Computed values

When TiNb2Mn3 (space group P4/mmm) is calculated with SevenNet-l3i5 (machine-learned potential), the incompressibility is 195 GPa.